Simulation summary

With r2SCAN, we obtain for SrPd3O4 (Pm-3n) a DOS at the Fermi level of 0.14 per eV per atom. With r2SCAN, we obtain for Y2Co3ZnGe4 (P-4m2) a DOS at the Fermi level of 0.49 per eV per atom. Calculations on La12Co6Sn (Im-3) with r2SCAN yield a DOS at the Fermi level of 0.63 per eV per atom. With r2SCAN, we obtain for Hf<sub>2</sub>Rh<sub>3</sub>Pd<sub>3</sub> (Pmmm) a DOS at the Fermi level of 0.75 per eV per atom. Calculations on Ba<sub>6</sub>BiPo<sub>2</sub>I<sub>3</sub> (C2/m) with r2SCAN+rVV10 yield a DOS at the Fermi level of 0.38 per eV per atom. With r2SCAN+rVV10, we obtain for Cs<sub>3</sub>AuPo (P6<sub>3</sub>/m) a DOS at the Fermi level of 0.21 per eV per atom. Calculations on Co12CeB6 (R-3m) with r2SCAN yield a DOS at the Fermi level of 0.47 per eV per atom. With r2SCAN, we obtain for Co<sub>13</sub>Ni<sub>3</sub> (Amm2) a DOS at the Fermi level of 0.73 per eV per atom. Calculations on Mg<sub>2</sub>Al (P-62m) with r2SCAN yield a DOS at the Fermi level of 0.37 per eV per atom. Calculations on ScHfZr4Ge4 (P4/m) with r2SCAN yield a DOS at the Fermi level of 0.64 per eV per atom. With r2SCAN, we obtain for ordered Hf<sub>0.5</sub>Zr<sub>0.5</sub>Pt<sub>3</sub> (P4/mmm) a DOS at the Fermi level of 0.062 per eV per atom. Calculations on CuZnAl<sub>4</sub> (I4<sub>1</sub>/amd) with r2SCAN yield a DOS at the Fermi level of 0.25 per eV per atom.